| compound | symmetry | case | theory | remark | result |
|---|---|---|---|---|---|
| the reaction CH2CH(C)O* + O* → CHCH(C)O* + OH* on Rh(211) | - | - | rev-vdW-DF2 | this method missed its lab check | transition-state energy relative to the separately adsorbed reactants 1.56 eV |
| CoSi2 | Fm-3m | free-standing 1.24 nm thick (100) film, 9 atomic layers, both faces Si-terminated, with 7.1 Cl atoms/nm² adsorbed in an ordered layer on the top face | DFT (r2SCAN) | - | adsorption height of Cl relative to the highest film atom 2.04 Å; smallest Cl adatom–Si nearest-neighbour separation 2.09 Å |
| self-trapped holes (a peroxide at charge +2) in amorphous InGaZnO4 of low density (5.24 g/cm³) | - | Fermi level at the conduction band minimum, against the perfect film | hybrid DFT (HSE06) | a learned potential made the glass; not checked against measurements, and a related check on crystals missed | standard deviation over sites at the top of the valence band of the formation energy (charge +2) 0.42 eV |
| pseudomorphic Ni overlayer on Pt(110) | - | - | rev-vdW-DF2 | the same calculation in r2SCAN+rVV10 missed its lab check on wetting; two layers have merged into one denser, buckled layer | energy cost per atom of growing monolayer 3 from strain-free bulk metal -0.14 eV |
| bixbyite In2O3 | No. 206 | substitutional F on the O site next to substitutional Mg on the In site, charge 0, on the In site with 6 O at 2.18 Å, atom: O with 1 Mg at 2.06 Å and 3 In at 2.11 to 2.21 Å, 2.1 Å from the defect | PBEsol ΔSCF on r2SCAN geometries | such values missed their lab check | O 1s binding energy shift with respect to the pristine bulk -0.32 eV |
| gas-phase dissociative electron attachment e⁻ + Cu(NEtMe) → Cu + NEtMe⁻ | - | - | ωB97M-V//ωB97X-D3(BJ) | not checked against measurements | thermodynamic energy threshold E_thr at 0 K 1.33 eV |
| Hf0.5Zr0.5O2:Si (Pca2₁, Si on 6.25% of cation sites) | - | ε = -3% (biaxial), (001) film, Hf15Zr15Si2O64 SQS supercell, uniform P reversal, oxygen moving across the cation planes via a Pbcm structure | DFT (PBEsol) | the same calculation in r2SCAN+rVV10 missed its lab check; real films switch at far lower fields | intrinsic coercive field for forward switching, from the steepest slope of the energy path 24.0 MV/cm; homogeneous-switching coercive field from the path's steepest slope, backward 18.7 MV/cm |
| bare Ru(0001) slab | - | bis(cyclopentadienyl)ruthenium adsorbed on a full inhibitor layer of ethanol (bound by EtOH → C2H5O* + ½ H2; 5.7 per nm²), less one molecule per cell,, A = 1.57 nm², P = 10 Pa | transition-state theory on r2SCAN+rVV10 | not checked against measurements; with estimated vibrations | lg θeq for molecular adsorption at 250 °C, with no reactions considered -6.8 |